Calculated properties

formula, case, method, remark, total electron-impact ionization cross section at 100 eV [Å²], total electron-impact ionization cross section at 200 eV [Å²], total electron-impact ionization cross section at 500 eV [Å²], total electron-impact ionization cross section at 1000 eV [Å²]
gaseous LaCl3(py), name: trichloro(pyridine)lanthanum, binary-encounter-Bethe (BEB) theory on G0W0 levels//ωB97X-D3(BJ), not checked against measurements, 27.6, 21.5, 12.4, 7.45
gaseous As(O)H2, name: dihydridooxoarsenic, binary-encounter-Bethe (BEB) theory on G0W0 levels//ωB97X-D3(BJ), not checked against measurements, 5.99, 4.74, 2.78, 1.68
gaseous BH2(iPr), name: isopropylborane, binary-encounter-Bethe (BEB) theory on G0W0 levels//ωB97X-D3(BJ), not checked against measurements, 11.3, 8.77, 5.06, 3.05
gaseous SiF(OMe)3, name: fluorotrimethoxysilane, binary-encounter-Bethe (BEB) theory on G0W0 levels//ωB97X-D3(BJ), not checked against measurements, 17.2, 14.5, 8.86, 5.47
gaseous SnHMe3, name: hydridotrimethyltin, binary-encounter-Bethe (BEB) theory on G0W0 levels//ωB97X-D3(BJ), not checked against measurements, 13.7, 10.4, 5.91, 3.53
gaseous ReO3(OMe), name: methoxotrioxorhenium, binary-encounter-Bethe (BEB) theory on G0W0 levels//ωB97X-D3(BJ), not checked against measurements, 13.2, 11.3, 7.06, 4.39
gaseous Ga(SiCl3)Cl2, name: dichloro(trichlorosilyl)gallium, binary-encounter-Bethe (BEB) theory on G0W0 levels//ωB97X-D3(BJ), not checked against measurements, 20.8, 16.3, 9.58, 5.85
gaseous SiF3(SMe), name: trifluoro(methanethiolato)silane, binary-encounter-Bethe (BEB) theory on G0W0 levels//ωB97X-D3(BJ), not checked against measurements, 11.7, 9.90, 6.13, 3.80
gaseous MnOF2, name: difluorooxomanganese, binary-encounter-Bethe (BEB) theory on G0W0 levels//ωB97X-D3(BJ), not checked against measurements, 7.04, 6.57, 4.44, 2.86